rhodium (Rh) (space group Fm-3m), substitutional gadolinium (Gd_{Rh}), 1 in 27 / PBEsol / lattice constant a: 3.811 Å / avg. dopant–NN distance (12 neighbors): 2.730 Å / atomic volume change ΔΩ/Ω_0: 2.519 %
chalcopyrite copper gallium telluride / r²SCAN / lattice constant a: 6.030 Å / c lattice constant: 12.02 Å; vs expt.: a = 6 Å (chalcopyrite, 300 K)
4Ha-tantalum diselenide, cadmium at the tantalum position (Cd_{Ta}) (site 3 of 3), 1 in 12 / r2SCAN+D3(BJ) / lattice constant a: 3.481 Å / c lattice constant: 25.63 Å / avg. dopant–NN distance (6 neighbors): 2.798 Å / atomic volume change ΔΩ/Ω_0: 1.913 %
MoReS4 (space group Pm), chlorine at the sulfur position (Cl_{S}) (site 6 of 8), 1 in 16 / r2SCAN+D3(BJ) / lattice constant a: 6.415 Å / lattice parameter b: 3.103 Å / c lattice constant: 11.25 Å / avg. dopant–NN distance (3 neighbors): 2.494 Å / atomic volume change ΔΩ/Ω_0: 0.018 %